Computed values

r2SCAN meta-GGA run on rhombohedral ScAlN2 (space group R-3m) finished: lowest ω_opt(Γ) (< 0 if imaginary) = 223.0 cm^-1, average lattice thermal conductivity at 300 K = 26.66 W m⁻¹ K⁻¹, in-plane (⊥ c) lattice thermal conductivity at 300 K = 26.04 W m⁻¹ K⁻¹, lattice thermal conductivity κ_L along c at 300 K = 27.89 W m⁻¹ K⁻¹, isotopically pure lattice thermal conductivity κ_pure at 300 K, averaged over x, y and z = 26.66 W m⁻¹ K⁻¹
PET-OMAD-S (machine-learned potential) run on tetragonal TaNbMo2 (space group P4/mmm) finished: bulk modulus B = 208 GPa
TASK run on triclinic Ba2Te2SeS (space group P1), +1.2% biaxial strain parallel to (001) finished: theoretical direct band gap = 1.464 eV
DFT-LDA run on Cu2HgZrSe2Te2 (space group Fmm2) finished: volume = 25.7 Å^3/atom
r2SCAN meta-GGA run on LiBa2AgBr6 (space group R3) finished: mass per unit volume = 4.497 g/cm3, mean nearest-neighbour distance = 2.847 Å, a-axis lattice constant = 7.681 Å, lattice parameter c = 18.84 Å, mean Li-site bond distance (CN = 6) = 2.750 Å
r2SCAN meta-GGA run on monoclinic SiGe5P8 (space group Cc) finished: theoretical band gap = 0.53 eV
SevenNet-l3i5 (machine-learned potential) run on rhombohedral Cs5H4F (space group R-3m) finished: second-order elastic constant C44 = 3.71 GPa, Poisson's ratio (Voigt–Reuss–Hill average) = 0.403, longitudinal sound speed in the polycrystalline material = 1.736 km s⁻¹, polycrystalline transverse sound velocity = 0.700 km s⁻¹, θ_D from the mean sound velocity = 73.59 K
mBJ run on tetragonal BSi2P (space group I-42d), at 6 gigapascals finished: theoretical band gap = 0.95 eV